Simulation summary

Ga<sub>5</sub>AlAs<sub>6</sub> (space group P31m, no. 157), neutral As monovacancy (site 1 of 3), calculated in a cell of 36 atoms
functional: r2SCAN
mean outward shift of the defect site's first shell of neighbours: -0.228 Å
largest shift of a host atom: 0.369 Å

GdOs<sub>2</sub>Si<sub>2</sub> (space group I4/mmm, no. 139), (100) facet, film thickness 4.1 Å
functional: PBEsol+SOC
magnetic moment: 1.42 μB per atom

SnSTe (space group P2<sub>1</sub>/m, no. 11)
functional: rVV10
volume: 30.5 Å³ per atom

Cu3Au-type TaIr<sub>3</sub>, (311) facet, film thickness 3.5 Å
functional: LDA
density of states within about 0.2 eV of the Fermi level: 1.380 states/eV per atom